First-principles data

Si(100)-(2×1):H with H–Si–Si–H dimers, surface Si atom (bonded to H and 2 Si, and to Ga of the adsorbate; 0.1 Å above the adsorbate-free surface's top heavy atom) beside reacted GaCl3 (inserted into a surface Si-Si bond), adsorption density 0.85 nm⁻² by PBEsol ΔSCF on r2SCAN+rVV10 geometries (remark: its lab check passed, but had no case like this; other products may be lower) → core-level Si 2p3/2 binding energy (from the vacuum level of the adsorbate-free surface, calibrated to one measured line) 104.11 eV, core-level Si 2p3/2 binding-energy shift (relative to the substrate's own line) 0.12 eV